Computed values

2H-MoSe₂ (space group P63/mmc) with As replacing 1% of the Se atoms (3.2×10²⁰ cm⁻³), bulk layered crystal, periodic array of neutral dopants, at the undoped r2SCAN+rVV10 lattice, no spin-orbit coupling by LAK on r2SCAN+rVV10 geometries (remark: the same calculation in HSE06 missed its lab check) -> theoretical dopant-induced band-gap change ΔEg between host-derived band edges -0.030 eV
Ge (Fd-3m) with Al on 1.85% of the Ge sites (8.1×10²⁰ cm⁻³), periodic array of neutral dopants, at the undoped r2SCAN lattice, no spin-orbit coupling, conduction band edge taken at L by HSE06 on r2SCAN geometries (remark: this method missed its lab check; the band edge that is followed isn't the host's outermost in this method) -> theoretical dopant-induced band-gap change ΔEg between host-derived band edges -0.043 eV
R3m InGaZnO₄ with Sn substituted for 6.25% of the In atoms (7.7×10²⁰ cm⁻³), crystal with Ga and Zn in separate layers, periodic array of neutral dopants, at the undoped r2SCAN lattice, no spin-orbit coupling by r2SCAN (remark: the same calculation in HSE06 missed its lab check) -> theoretical dopant-induced band-gap change ΔEg between host-derived band edges -0.082 eV
4H-SiC (P63mc) with As on 1.56% of the C sites (7.6×10²⁰ cm⁻³), periodic array of neutral dopants, site beside 4 Si (hexagonal), at the undoped r2SCAN lattice, site symmetry 3m, no spin-orbit coupling by TASK on r2SCAN geometries (remark: the same calculation in HSE06 missed its lab check; another form is close in energy, and other methods may prefer it) -> theoretical dopant-induced band-gap change ΔEg between host-derived band edges -0.131 eV
N-doped Si (Fd-3m, 3.9×10²⁰ cm⁻³, 0.781 at.% substitutional N), periodic array of neutral dopants, at the undoped r2SCAN lattice, site symmetry 3m, no spin-orbit coupling by r2SCAN (remark: not checked against measurements; another form is close in energy, and other methods may prefer it; other states lie between the host-like edges) -> theoretical dopant-induced band-gap change ΔEg between host-derived band edges -0.027 eV
Zr-substituted SnO₂ (P42/mnm, Sn-site dopant fraction x = 4.17%, N_Zr = 1.1×10²¹ cm⁻³), periodic array of neutral dopants, at the undoped r2SCAN lattice, no spin-orbit coupling by LAK on r2SCAN geometries (remark: the same calculation in HSE06 missed its lab check) -> theoretical dopant-induced band-gap change ΔEg between host-derived band edges 0.181 eV
W-doped SnO₂ (P42/mnm, 3.12% of Sn sites substituted, 8.6×10²⁰ cm⁻³), periodic array of neutral dopants, at the undoped r2SCAN lattice, no spin-orbit coupling by r2SCAN (remark: the same calculation in HSE06 missed its lab check) -> theoretical dopant-induced band-gap change ΔEg between host-derived band edges 0.093 eV
ZnO (P63mc) with In on 1.39% of the Zn sites (5.9×10²⁰ cm⁻³), periodic array of neutral dopants, at the undoped r2SCAN lattice, no spin-orbit coupling by TASK on r2SCAN geometries (remark: the same calculation in HSE06 missed its lab check) -> theoretical dopant-induced band-gap change ΔEg between host-derived band edges -0.103 eV
2H-MoS2 (P63/mmc) with Re on 12.5% of the Mo sites (2.3×10²¹ cm⁻³), bulk layered crystal, periodic array of neutral dopants, at the undoped r2SCAN+rVV10 lattice, no spin-orbit coupling by TASK on r2SCAN+rVV10 geometries (remark: the same calculation in HSE06 missed its lab check; the band edge that is followed isn't the host's outermost in this method) -> theoretical dopant-induced band-gap change ΔEg between host-derived band edges -0.025 eV
2H-WS₂ (space group P63/mmc) with As replacing 1% of the S atoms (3.7×10²⁰ cm⁻³), bulk layered crystal, periodic array of neutral dopants, at the undoped r2SCAN+rVV10 lattice, no spin-orbit coupling by r2SCAN on r2SCAN+rVV10 geometries (remark: the same calculation in HSE06 missed its lab check) -> theoretical dopant-induced band-gap change ΔEg between host-derived band edges -0.029 eV
F-43m InAs with [Ge_In] = 1.1×10²¹ cm⁻³ (6.25% of In sites), periodic array of neutral dopants, at the undoped r2SCAN+rVV10 lattice, no spin-orbit coupling by HSE06 on r2SCAN geometries (remark: this method missed its lab check) -> theoretical dopant-induced band-gap change ΔEg between host-derived band edges -0.236 eV
In₂O₃ (cubic, Ia-3) with 6.25% Nb occupancy of the In sublattice (1.9×10²¹ cm⁻³), periodic array of neutral dopants, site beside 6 O, at the undoped r2SCAN lattice, site symmetry 2, no spin-orbit coupling by TASK on r2SCAN geometries (remark: the same calculation in HSE06 missed its lab check; another form is close in energy, and other methods may prefer it) -> theoretical dopant-induced band-gap change ΔEg between host-derived band edges 0.152 eV
ZnO:F (P6_3mc, N_F = 8.8×10²⁰ cm⁻³, substitutional on 2.08% of the O sublattice), periodic array of neutral dopants, at the undoped r2SCAN lattice, no spin-orbit coupling by LAK on r2SCAN geometries (remark: the same calculation in HSE06 missed its lab check) -> theoretical dopant-induced band-gap change ΔEg between host-derived band edges -0.039 eV
Ge (Fd-3m) with C on 0.463% of the Ge sites (2.0×10²⁰ cm⁻³), periodic array of neutral dopants, at the undoped r2SCAN lattice, no spin-orbit coupling, conduction band edge taken at L by TASK on r2SCAN geometries (remark: the same calculation in HSE06 missed its lab check; other states lie between the host-like edges; the band edge that is followed isn't the host's outermost in this method) -> theoretical dopant-induced band-gap change ΔEg between host-derived band edges -0.033 eV
W-doped SnO₂ (P42/mnm, 2.08% of Sn sites substituted, 5.7×10²⁰ cm⁻³), periodic array of neutral dopants, at the undoped r2SCAN lattice, no spin-orbit coupling by TASK on r2SCAN geometries (remark: the same calculation in HSE06 missed its lab check; dopant states pin the Fermi level, so the carrier count is an estimate) -> theoretical dopant-induced band-gap change ΔEg between host-derived band edges 0.050 eV
GaN (P63mc) with Ge on 2.08% of the Ga sites (9.2×10²⁰ cm⁻³), periodic array of neutral dopants, at the undoped r2SCAN lattice, no spin-orbit coupling by LAK on r2SCAN geometries (remark: the same calculation in HSE06 missed its lab check) -> theoretical dopant-induced band-gap change ΔEg between host-derived band edges -0.048 eV
InP (F-43m) with C on 3.12% of the P sites (6.1×10²⁰ cm⁻³), periodic array of neutral dopants, at the undoped r2SCAN+rVV10 lattice, no spin-orbit coupling by TASK on r2SCAN geometries (remark: the same calculation in HSE06 missed its lab check) -> theoretical dopant-induced band-gap change ΔEg between host-derived band edges -0.158 eV
Sn-doped Ge (Fd-3m, 3.4×10²⁰ cm⁻³, 0.781 at.% substitutional Sn), periodic array of neutral dopants, at the undoped r2SCAN lattice, no spin-orbit coupling, conduction band edge taken at L by HSE06 on r2SCAN geometries (remark: this method missed its lab check; other states lie between the host-like edges; the band edge that is followed isn't the host's outermost in this method) -> theoretical dopant-induced band-gap change ΔEg between host-derived band edges -0.002 eV
F-43m GaAs host with selenium incorporated at 3.7% of the arsenic lattice positions (8.1×10²⁰ cm⁻³), periodic array of neutral dopants, at the undoped r2SCAN lattice, no spin-orbit coupling by HSE06 on r2SCAN geometries (remark: this method missed its lab check) -> theoretical dopant-induced band-gap change ΔEg between host-derived band edges -0.116 eV
F-43m InAs with [Sn_In] = 1.1×10²¹ cm⁻³ (6.25% of In sites), periodic array of neutral dopants, at the undoped r2SCAN+rVV10 lattice, no spin-orbit coupling by TASK on r2SCAN geometries (remark: the same calculation in HSE06 missed its lab check) -> theoretical dopant-induced band-gap change ΔEg between host-derived band edges -0.135 eV
GaN:Be (P63mc, [Be] = 2.7×10²¹ cm⁻³, 6.25% of Ga sites), periodic array of neutral dopants, at the undoped r2SCAN lattice, no spin-orbit coupling by TASK on r2SCAN geometries (remark: the same calculation in HSE06 missed its lab check) -> theoretical dopant-induced band-gap change ΔEg between host-derived band edges 0.032 eV
Si₃Ge (P-4m2) containing 1.5×10²¹ Bi atoms/cm³ in place of 12.5% of the Ge atoms, ordered alloy, periodic array of neutral dopants, at the undoped r2SCAN lattice, no spin-orbit coupling by LAK on r2SCAN geometries (remark: the same calculation in HSE06 missed its lab check) -> theoretical dopant-induced band-gap change ΔEg between host-derived band edges -0.363 eV
ZnO (P63mc) with F on 6.25% of the O sites (2.6×10²¹ cm⁻³), periodic array of neutral dopants, at the undoped r2SCAN lattice, no spin-orbit coupling by LAK on r2SCAN geometries (remark: the same calculation in HSE06 missed its lab check) -> theoretical dopant-induced band-gap change ΔEg between host-derived band edges -0.178 eV
GaN:Si (P6_3mc, N_Si = 9.2×10²⁰ cm⁻³, substitutional on 2.08% of the Ga sublattice), periodic array of neutral dopants, at the undoped r2SCAN lattice, no spin-orbit coupling by HSE06 on r2SCAN geometries (remark: this method missed its lab check) -> theoretical dopant-induced band-gap change ΔEg between host-derived band edges -0.090 eV